DFT results

| Formula | Case | Functional | Remark | Result |
|---|---|---|---|---|
| non-crystalline TiO$_2$ | reaction Ti-O + H2O → Ti-OH + H-O of one molecule with one Ti-O bond, at one Ti–O–Ti linkage of 146°, 1.82 Å breaking bond selected for a low-energy final state, target Ti bonded to 5 O, leaving O to 2 Ti | transition-state theory on r²SCAN+rVV10 | not checked against measurements; a learned potential made the glass; other bonds change too; may be several orders of magnitude too high; the search is unsure in glasses with a metal; the attacked bond doesn't fully break; no tunnelling or back reaction | log10 of the first-order rate constant in s⁻¹ at 25 °C for a molecule adjacent to the bond 7.5; base-10 logarithm of the per-bond reaction rate in s⁻¹ under equilibrium with the gas phase (p = 1 bar, T = 25 °C) -6.0 |
| outward diffusion of F at the Al-terminated γ-TiAl(110) surface | indices of the four-atom cell, 1.5 F atoms/nm², from its most stable site up to 2.15 Å deep to that on the surface | r²SCAN+rVV10 + harmonic transition-state theory on rescaled rev-vdW-DF2 geometries and vibrations | not checked against measurements; the slab may have a lower magnetic state | decadic logarithm of the 200 °C rate coefficient in s⁻¹ 6.9; decadic logarithm of the 300 °C rate coefficient in s⁻¹ 8.0; decadic logarithm of the 400 °C rate coefficient in s⁻¹ 8.7 |
| inward diffusion of H at the ferromagnetic Ni(111) surface | 2.1 hydrogen atoms nm⁻², surface to subsurface (depth ≤ 2.15 Å), most stable site in each region, no quantum tunneling | RPBE + harmonic transition-state theory on rescaled rev-vdW-DF2 geometries and vibrations | - | decadic logarithm of the 200 °C rate coefficient in s⁻¹ 5.0; decadic logarithm of the 300 °C rate coefficient in s⁻¹ 6.4; decadic logarithm of the 400 °C rate coefficient in s⁻¹ 7.4 |
| the gas-phase reaction Al(N(CH3)2)Cl2 → AlHCl2 + CH3NCH2 | - | transition-state theory on CCSD(T)//PBE0-D3(BJ) with Lindemann falloff | the same calculation in ωB97M-V missed its lab check on main-group rates; the saddle lies below the separated products | log10 of the first-order rate constant in s⁻¹ at 300 °C under 100 Pa of N$_2$ -2.0 |
| gas-phase reaction SiI3OC(CH3)(CHC(CH3)(O)) → CH3CCC(CH3)O + SiI3OH | - | transition-state theory on ωB97M(2)//PBE0-D3(BJ) with Lindemann falloff | the same calculation in ωB97M-V missed its lab check on main-group rates | log10 of the first-order rate constant in s⁻¹ at 300 °C under 100 Pa of N$_2$ -13.4 |
| non-crystalline Hf$_2$Si$_2$O$_5$N$_2$ | reaction Si-O + H2O → Si-OH + H-O of one molecule with one Si-O bond, single typical site: bond length 1.59 Å, Si under attack with 3 O and 1 N neighbors, departing O with 2 Si neighbors and a bond angle of 171° | transition-state theory on r²SCAN+rVV10 | not checked against measurements; a learned potential made the glass; other bonds change too; may be several orders of magnitude too high; the search is unsure in glasses with a metal; the highest of 2 saddles; includes the molecule's move from another atom, where it may react more easily; rough, as the saddle's unstable mode wasn't resolved; the attacked bond doesn't fully break; a higher saddle may lie on the way; no tunnelling or back reaction | log10 of the first-order rate constant in s⁻¹ at 25 °C for a molecule adjacent to the bond -34.4 |
| the gas-phase reaction Ti(CH3CH(CH3)O)4 → Ti(CH3CH(CH3)O)3(CH3) + CH3CHO | - | transition-state theory on ωB97M(2)//PBE0-D3(BJ) with Lindemann falloff | the same calculation in ωB97M-V missed its lab check on main-group rates | log10 of the first-order rate constant in s⁻¹ at 300 °C under 100 Pa of N$_2$ -8.0 |
| amorphous Al3O3N | reaction Al-N + H2O → Al-OH + H-N of one molecule with one Al-N bond, at one 1.78 Å bond picked as typical, with the attacked Al bonded to 2 O and 2 N, and the leaving N to 4 Al at angles of 94°, 110° and 116° to the bond | transition-state theory on r²SCAN+rVV10 | not checked against measurements; a learned potential made the glass; other bonds change too; the search is unsure in glasses with a metal; rough, as the saddle's unstable mode wasn't resolved; the attacked bond doesn't fully break; a higher saddle may lie on the way; no tunnelling or back reaction | log10 of the first-order rate constant in s⁻¹ at 400 °C for a molecule adjacent to the bond 4.2; base-10 logarithm of the per-bond reaction rate in s⁻¹ under equilibrium with the gas phase (p = 1 bar, T = 400 °C) -7.9; log10 of the first-order rate constant in s⁻¹ at 900 °C for a molecule adjacent to the bond 8.1; base-10 logarithm of the per-bond reaction rate in s⁻¹ under equilibrium with the gas phase (p = 1 bar, T = 900 °C) -2.6 |